Simulation summary

crystal & space group & system & theory & remark & result \\
\hline
InGaO3 & R-3 & carriers: electrons & a model fitted to full electron-phonon transport (PBEsol, on bands fitted to HSE06's) & - & best power factor with electrons, as a mean over directions, by a model fitted to full matrix elements 5.1 μW/(cm K²) \\
delafossite AgAlO2 & R-3m & carriers: electrons & a model fitted to full electron-phonon transport (PBEsol, on bands fitted to HSE06's) & - & best power factor with electrons, as a mean over directions, by a model fitted to full matrix elements 8.3 μW/(cm K²) \\
Zn$_4$GeO$_6$ & P3 & carriers: electrons & a model fitted to full electron-phonon transport (PBEsol, on bands fitted to HSE06's) & - & best power factor with electrons, as a mean over directions, by a model fitted to full matrix elements 2.5 μW/(cm K²) \\
Zn2AlSbS2 & Cmc21 & carriers: electrons & a model fitted to full electron-phonon transport (PBEsol, on bands fitted to HSE06's) & - & best power factor with electrons, as a mean over directions, by a model fitted to full matrix elements 6.7 μW/(cm K²) \\
CuBS$_2$ & I-42d & carriers: electrons & a model fitted to full electron-phonon transport (PBEsol, on bands fitted to HSE06's) & - & best power factor with electrons, as a mean over directions, by a model fitted to full matrix elements 24 μW/(cm K²) \\
LiNbCoGa & F-43m & carriers: electrons & a model fitted to full electron-phonon transport (PBEsol, on bands fitted to HSE06's, with spin-orbit coupling) & - & best power factor with electrons, as a mean over directions, by a model fitted to full matrix elements 20 μW/(cm K²) \\
AgZn$_2$GaSe$_4$ & I-4 & carriers: electrons & a model fitted to full electron-phonon transport (PBEsol, on bands fitted to HSE06's) & - & best power factor with electrons, as a mean over directions, by a model fitted to full matrix elements 7.8 μW/(cm K²) \\
SmBiO$_3$ & R-3 & carriers: electrons & a model fitted to full electron-phonon transport (PBEsol, on bands fitted to HSE06's) & - & best power factor with electrons, as a mean over directions, by a model fitted to full matrix elements 3.2 μW/(cm K²) \\
AlSiCN & P3m1 & carriers: electrons & a model fitted to full electron-phonon transport (PBEsol, on bands fitted to HSE06's) & - & best power factor with electrons, as a mean over directions, by a model fitted to full matrix elements 39 μW/(cm K²) \\
WSe$_2$ & P-6m2 & carriers: electrons & a model fitted to full electron-phonon transport (PBEsol, on bands fitted to HSE06's, with spin-orbit coupling) & - & best power factor with electrons, as a mean over directions, by a model fitted to full matrix elements 110 μW/(cm K²) \\
zinc-blende BeTe & - & carriers: electrons & a model fitted to full electron-phonon transport (PBEsol, on bands fitted to HSE06's) & - & best power factor with electrons, as a mean over directions, by a model fitted to full matrix elements 40 μW/(cm K²) \\
GaGeO$_2$N & C2/m & carriers: electrons & a model fitted to full electron-phonon transport (PBEsol, on bands fitted to HSE06's) & - & best power factor with electrons, as a mean over directions, by a model fitted to full matrix elements 7.7 μW/(cm K²) \\
Cd2ZnSe2S & Cmc21 & - & a model fitted to full electron-phonon transport (PBEsol, on bands fitted to HSE06's) & - & best power factor with electrons, as a mean over directions, by a model fitted to full matrix elements 4.9 μW/(cm K²) \\
ordered Ga$_{1.5}$Al$_{0.5}$O$_3$ & R3 & carriers: electrons & a model fitted to full electron-phonon transport (PBEsol, on bands fitted to HSE06's) & - & best power factor with electrons, as a mean over directions, by a model fitted to full matrix elements 5.5 μW/(cm K²) \\
TlAlO$_2$ & R32 & carriers: electrons & a model fitted to full electron-phonon transport (PBEsol, on bands fitted to HSE06's, with spin-orbit coupling) & - & best power factor with electrons, as a mean over directions, by a model fitted to full matrix elements 5.9 μW/(cm K²) \\
TlTbTe$_2$ & R-3m & - & a model fitted to full electron-phonon transport (PBEsol, on bands fitted to HSE06's) & - & best power factor with electrons, as a mean over directions, by a model fitted to full matrix elements 21 μW/(cm K²) \\
tetragonal AgI & P4/nmm & carriers: both & a model fitted to full electron-phonon transport (PBEsol, on bands fitted to HSE06's, with spin-orbit coupling) & - & best power factor with electrons, as a mean over directions, by a model fitted to full matrix elements 4.3 μW/(cm K²); best power factor with holes, as a mean over directions, by a model fitted to full matrix elements 3.7 μW/(cm K²) \\
ordered Ga$_{0.5}$Al$_{0.5}$P & P-4m2 & carriers: electrons & a model fitted to full electron-phonon transport (PBEsol, on bands fitted to HSE06's, with spin-orbit coupling) & - & best power factor with electrons, as a mean over directions, by a model fitted to full matrix elements 29 μW/(cm K²) \\
CsPrMgCd$_2$S$_5$ & P3m1 & carriers: electrons & a model fitted to full electron-phonon transport (PBEsol, on bands fitted to HSE06's) & - & best power factor with electrons, as a mean over directions, by a model fitted to full matrix elements 2.6 μW/(cm K²) \\
Th$_2$CO$_2$ & P-3m1 & carriers: both & a model fitted to full electron-phonon transport (PBEsol, on bands fitted to HSE06's, with spin-orbit coupling) & - & best power factor with electrons, as a mean over directions, by a model fitted to full matrix elements 15 μW/(cm K²); best power factor with holes, as a mean over directions, by a model fitted to full matrix elements 12 μW/(cm K²) \\
zinc-blende AlP & - & - & a model fitted to full electron-phonon transport (PBEsol, on bands fitted to HSE06's) & not converged & best power factor with electrons, as a mean over directions, by a model fitted to full matrix elements 38 μW/(cm K²) \\
BiMgSbO$_6$ & P4$_2$nm & carriers: electrons & a model fitted to full electron-phonon transport (PBEsol, on bands fitted to HSE06's) & - & best power factor with electrons, as a mean over directions, by a model fitted to full matrix elements 5.0 μW/(cm K²) \\
Be$_3$P$_2$ & P2$_1$3 & carriers: electrons & a model fitted to full electron-phonon transport (PBEsol, on bands fitted to HSE06's) & - & best power factor with electrons, as a mean over directions, by a model fitted to full matrix elements 24 μW/(cm K²) \\
TmBiO$_3$ & R3c & - & a model fitted to full electron-phonon transport (PBEsol, on bands fitted to HSE06's) & - & best power factor with electrons, as a mean over directions, by a model fitted to full matrix elements 5.5 μW/(cm K²) \\